First-principles data

According to r2SCAN, a neutral S vacancy defect (site 6 of 8) in V2WMoS8 (vanadium tungsten molybdenum sulfide) (P3m1) (36-atom supercell) has a mean density of states in a window of roughly ±0.4 eV centred on EF of 0.162 states/eV per atom, a spin polarization ratio near the Fermi energy of -51.41 %, a total spin moment ms of the cell of 5.78 μB and a maximum local spin moment of 0.953 μB.

At the HSE06 level, Re substituting for Ag in L12 Pt3Ag (Pm-3m) (1 in 8) shows a mean density of states in a window of roughly ±0.4 eV centred on EF of 0.703 states/eV per atom.

According to PBEsol, a neutral In vacancy defect in Hf-In compound Hf5In3 (P6_3/mcm) (32-atom supercell) has a mean density of states in a window of roughly ±0.4 eV centred on EF of 0.940 states/eV per atom.

At the PBEsol level, a Ga dopant on a Ge site (site 4 of 4) in Sn5Ge7 (tin germanide) (P-4m2) (sublattice concentration 1/14) shows a mean density of states in a window of roughly ±0.4 eV centred on EF of 0.157 states/eV per atom.